Sn4C3Ge (P-4m2) was studied in PBE+D3(BJ), where its volume per atom equals 19 Å^3/atom. trigonal SnSi7C4Ge4 (P3m1) was studied in PBEsol, where its volume per atom equals 16 Å^3/atom. tetragonal NaNb4O5F (P4/mmm) (biaxially strained by -1% in the (001) plane) was studied in PET-OMAD-S (machine-learned potential), where its volume per atom equals 13 Å^3/atom. Within r2SCAN, ZrTi3O8 (Pmmm) is found to have a volume per atom of 11 Å^3/atom. wurtzite-derived MgGeN2 (biaxially strained by +2% in the (100) plane) was studied in PBE+D3, where its volume per atom equals 12 Å^3/atom. FeB-type TiSi (uniaxial strain ∥ [001]: +1.5%) was studied in PET-MAD-S 1.6 (machine-learned potential), where its volume per atom equals 15 Å^3/atom. Within GFN1-xTB (tight binding), trigonal Mo2S3Se (P3m1) (remark: doubtful: it relaxed to a cell whose proportions differ from the given one's by over 8%) is found to have a volume per atom of 18 Å^3/atom. rhombohedral RuCo3Si4 (R3) (biaxially strained by +0.75% in the (0001) plane) was studied in PBE, where its volume per atom equals 12 Å^3/atom.